Simulation summary

Q: What does DFT (r2SCAN) give for a neutral C-on-N antisite in Hf4TiCN4 (I4/m) (30-atom cell, from the pure elements)?
A: The formation energy is 1.26 eV.

Q: What does PET-OMat-S (machine-learned potential) give for the neutral point defect V(Pt) (7-fold site) in La₃Rh₂Pt₇ (C2/m) (36-atom cell, μi = μi(pure element))?
A: The formation energy is 2.12 eV.